dissociation of adsorbed TaF₂ into TaF* and F* on Si-terminated TaSi₂(10-12); RPBE//rev-vdW-DF2 (remark: this method puts whole depositions too far uphill); ΔrE for separately adsorbed species -0.18 eV
gaseous Ru(CO)4(PMe3), name: tetracarbonyl(trimethylphosphine)ruthenium; B2GP-PLYP-D3(BJ)//ωB97X-D3(BJ) (remark: not checked against measurements; the ion is at best metastable); vertical detachment energy of the anion 1.44 eV
AlN (wurtzite), Sc content 33.3% of cation sites, (0001) film, +3% biaxial strain, one Al₃₂Sc₁₆N₄₈ SQS; GGA-PBEsol (remark: not checked against measurements); ε⊥(0) relative to c at fixed strain 10.44; static relative permittivity εr along c at constant strain 18.51
LiNbO3 in R3c, LiNbO3-type structure, in uniaxial strain normal to (11-20), lateral lattice held; r²SCAN; stiffness of the softest long-wavelength acoustic mode at a tensile strain of 7.5% 4.4 GPa
BaAg2 in P6/mmm, r2SCAN structure; r2SCAN+SOC + Boltzmann transport with a constant mean free path (remark: the same calculation in r2SCAN missed its lab check); apparent charge-carrier density from the modulus of the mean Hall constant at 295 K 0.816 ×10²² cm⁻³; Hall mobility per nm of mean free path at 295 K 3.36 cm2/V·s
thermal Mo ALD on Mo(321) with molybdocene dihydride pulsed first and O₂ second, doses: 10 Pa for 2 s then 100 Pa for 10 s, with 5 s purges; a mean-field microkinetic model on r2SCAN+rVV10//rev-vdW-DF2 (worse than guessing on published processes) (remark: this model missed its lab check; every site acts as a step edge in the model; the precursor already loosens a ligand as it lands; the model has no sink for the precursor's carbon, so any that stays limits growth; saturation is unsure, as dense layers rebuild the surface); ALD window start temperature (temperature scan 50 to 400 °C) 350 °C
In-Ga-Zn oxide (amorphous, 3:1:1 metal atomic ratio), O atom (bonded to 3 In; 3.01 Å from the defect) at an O vacancy holding two H (charge 0; as two H on metals; the missing O was bonded to 3 In; nearest metals In at 2.0 Å, In at 2.2 Å, In at 2.5 Å, Zn at 2.6 Å and In at 3.6 Å); HSE06 on r2SCAN geometries (remark: such values missed their lab check; a learned potential made the glass); oxygen-17 quadrupolar coupling C_Q 5.15 MHz
Nb single atom + 2 V_S2 (adjacent columns) in free-standing 1H-MoS₂ monolayer; RPBE on r2SCAN+rVV10 geometries (remark: not checked against measurements; a trap on the path costs more to leave; leaving the opening costs more); cross-layer diffusion barrier starting at the landing site 2.25 eV
rock salt magnesia, magnesium-site carbon; HSE; emission bandwidth at 300 K for electron capture by a center of charge +2 1.08 eV
La-substituted TiO₂ in the brookite phase (2 La replacing Ti, 1 O vacancy, 16-f.u. cell), lowest-energy config. found, stress σ = 0, s.g. P1; r2SCAN+rVV10 (remark: not checked against measurements; the brookite cell is partly reconstructed; the brookite cell's phonons weren't tested); average Ti bond length 1.933 Å; Ti-site ECoN 5.4; average La bond length 2.413 Å; La-site ECoN 6.4
pseudomorphic Ru on Ti(0001); GGA-PBEsol (remark: the same calculation in r2SCAN+rVV10 missed its lab check on wetting; the slab's magnetism may be an artefact); differential formation energy per atom of monolayer 3 (reference: unstrained bulk metal) 0.18 eV
Sc substituting for Al at the metastable form of the coincidence interface of Al3Sc(111) with N-terminated wurtzite AlN(000-1), antisite areal density 1/1.16 nm⁻², 4:13 coincidence-site supercell, twisted by 13.9°, with 3.2% and 3.2% strain on AlN; GGA-PBEsol (remark: not checked against measurements; an idealized interface, with no sites tried inside the AlN; the clean interface may be only metastable); minimum segregation energy over all sites, relative to a substitutional site in bulk Al₃Sc (negative if bound) -1.84 eV